Within DFT (PBEsol), RhNiAgTi$_3$ (Amm2) (lattice parameters set to RhNiAgAl$_3$ values) is found to have a density of states within about 0.2 eV of the Fermi level of 1.230 states/eV per atom.
Within DFT (r2SCAN), Cu$_5$Ge (C2/m) ((100) plane strained biaxially by -2.4%) is found to have a density of states within about 0.2 eV of the Fermi level of 0.277 states/eV per atom, an energy relative to the unstrained cell of 11.50 meV/atom and a mean in-plane stress, positive in tension of -6.202 GPa.
Within DFT (LDA), CaCu$_4$As$_2$ (R$\bar{3}$m) (strained +1.2% in shear between [11$\bar{2}$0] and [1$\bar{1}$00]) is found to have a density of states within about 0.2 eV of the Fermi level of 0.200 states/eV per atom.
Within DFT (PBEsol), Co2NiCu2Al5 (Cm) is found to have a density of states within about 0.2 eV of the Fermi level of 0.543 states/eV per atom.
Ni$_6$AgAu (P4/mmm) (FM ordering) was studied in rVV10+SOC, where its density of states within about 0.2 eV of the Fermi level equals 1.445 states/eV per atom, its largest spin moment on one atom equals 0.542 μB and its largest orbital moment on one atom, in size equals 0.068 μB.
Within LDA (VWN), NiCu4 (I4/mmm) is found to have a density of states within about 0.2 eV of the Fermi level of 0.522 states/eV per atom.
Nb$_2$SSi (P6$_3$/mmc) was studied in DFT (PBEsol), where its density of states within about 0.2 eV of the Fermi level equals 0.450 states/eV per atom, its shear modulus (Hill average) equals 71.45 GPa, its Young's modulus (Hill average) equals 188.9 GPa, its elastic constant C11 equals 222.3 GPa, its elastic constant C12 equals 124.0 GPa and its elastic constant C13 equals 168.9 GPa.
W$_2$CoAg (Pmm2) (pressurized to 8 GPa) was studied in vdW-DF, where its density of states within about 0.2 eV of the Fermi level equals 0.800 states/eV per atom and its mean Fermi velocity equals 3.387 10⁵ m/s.
Hf$_3$IrAu$_2$Al$_3$ (P$\bar{6}$2m) (pressurized to 12 GPa) was studied in LDA+SOC, where its density of states within about 0.2 eV of the Fermi level equals 0.505 states/eV per atom.
Within DFT (LDA), Mo2N (I41/amd) is found to have a density of states within about 0.2 eV of the Fermi level of 0.674 states/eV per atom.
Cl₆Cu₂Rh (R-3) was studied in optB88-vdW+U, where its density of states within about 0.2 eV of the Fermi level equals 0.806 states/eV per atom, its spin polarisation near the Fermi level equals -56.24 % and its largest spin moment on one atom equals 0.315 μB.
AlB$_2$ (aluminum diboride) (P6/mmm) (under uniaxial strain of +2% in the [1$\bar{1}$00] direction) was studied in hybrid DFT (HSE06), where its density of states within about 0.2 eV of the Fermi level equals 0.106 states/eV per atom, its energy relative to the unstrained cell equals 6.155 meV/atom and its uniaxial stress, positive in tension equals 11.72 GPa.
LaPtPb2Si (I4mm) was studied in hybrid DFT (HSE06), where its density of states within about 0.2 eV of the Fermi level equals 0.250 states/eV per atom.
Within r²SCAN+D3(BJ), CaPt$_2$ZnGe (P4/nmm) is found to have a density of states within about 0.2 eV of the Fermi level of 0.455 states/eV per atom.
Pt$_2$NiAuAl$_6$ (P3m1) was studied in hybrid DFT (HSE06), where its density of states within about 0.2 eV of the Fermi level equals 0.162 states/eV per atom.
Within rev-vdW-DF2, ZrPt$_2$S$_2$Se$_4$ (P3m1) is found to have a density of states within about 0.2 eV of the Fermi level of 0.115 states/eV per atom.
TiNbPb$_2$As$_2$ (P4mm) was studied in hybrid DFT (HSE06), where its density of states within about 0.2 eV of the Fermi level equals 0.271 states/eV per atom.
Within DFT (PBEsol), ZrVCu$_2$Ga$_4$ (P4mm) (under uniaxial strain of +3% in the [100] direction) is found to have a density of states within about 0.2 eV of the Fermi level of 0.541 states/eV per atom, an energy relative to the unstrained cell of 6.210 meV/atom and a uniaxial stress, positive in tension of 4.494 GPa.
PbSiGe$_2$ (Pmm2) was studied in DFT (PBEsol), where its density of states within about 0.2 eV of the Fermi level equals 0.125 states/eV per atom.
CuZnAs (P6$_3$mc) ((11$\bar{2}$0) plane strained biaxially by -3%) was studied in SCAN+rVV10, where its density of states within about 0.2 eV of the Fermi level equals 0.065 states/eV per atom.
Within DFT (PBEsol), SrAu$_2$Ga$_2$ (P4/nmm) is found to have a density of states within about 0.2 eV of the Fermi level of 0.440 states/eV per atom.
ZrMoWN$_3$ (Imm2) was studied in DFT (PBEsol), where its density of states within about 0.2 eV of the Fermi level equals 0.493 states/eV per atom.
CaAl$_2$Sb (P4/mmm) was studied in hybrid DFT (HSE06), where its density of states within about 0.2 eV of the Fermi level equals 0.442 states/eV per atom.
Within PBEsol+SOC, WAg (Pm$\bar{3}$m) (pressurized to 9 GPa) is found to have a density of states within about 0.2 eV of the Fermi level of 1.171 states/eV per atom and a mean Fermi velocity of 3.614 10⁵ m/s.